| formula | case | functional | remark | e33 [C/m2] | e31 [C/m2] | e32 [C/m2] | e15 [C/m2] | e24 [C/m2] |
|---|---|---|---|---|---|---|---|---|
| polar orthorhombic (Pca21) ZrO₂ with Fe on 12.5% of the cation sites and compensating vacancies on 3.12% of the O sites | stress-free, one quasi-random Zr28Fe4O62 cell, single domain, axis 1 the long one and 3 along the polarization as counted from fluorite | r2SCAN+rVV10 | not checked against measurements | -1.48 | -1.44 | -1.98 | -0.13 | 0.71 |